Computed values

We ran r²SCAN on tetragonal ZnSiTeO6 (space group P4_2nm) and found that its electronic permittivity by r2SCAN is 4.03.